- tetragonal Ag₂ScGaSe₄ [I4̄]: r2SCAN+rVV10 field gradient Vzz (Sc) -1.28 ×10²¹ V/m², field gradient's asymmetry (Sc) 0.00, quadrupole coupling size (Sc) 6.82 MHz, highest NQR line (Sc) 1.46 MHz, field gradient Vzz (Ga) -0.30 ×10²¹ V/m², field gradient's asymmetry (Ga) 0.00
- Hf6ZnAl [P4/mmm]: DFT-r2SCAN field gradient Vzz (Zn) 0.12 ×10²¹ V/m², field gradient's asymmetry (Zn) 0.00, quadrupole coupling size (Zn) 0.344 MHz, highest NQR line (Zn) 0.103 MHz, field gradient Vzz (Al) -0.03 ×10²¹ V/m²
- C12H8Br2MnN4 [Pnnm]: r2SCAN+rVV10 field gradient Vzz (Mn) -3.96 ×10²¹ V/m², field gradient's asymmetry (Mn) 0.06, quadrupole coupling size (Mn) 31.6 MHz, highest NQR line (Mn) 9.47 MHz, field gradient Vzz (Br) -11.2 ×10²¹ V/m², field gradient's asymmetry (Br) 0.04
- CsNaTcF6 [P-31c]: DFT-r2SCAN field gradient Vzz (F) 10.3 ×10²¹ V/m², field gradient's asymmetry (F) 0.06